Simulation summary

Na7Co2O6 (C2/c) by r2SCAN0 -> cell length a 14.319 Å, cell parameter along the b axis 5.724 Å, lattice parameter c 10.554 Å, beta 105.24 °
Fe2P-type Pt2Ge by optB88-vdW -> heat of formation -0.31 eV/atom